Crystal, Space group, Method, Remark, Top optical phonon [cm-1]
NbRu7, Fm-3m, PET-OMat-S (machine-learned potential), without LO-TO splitting, 192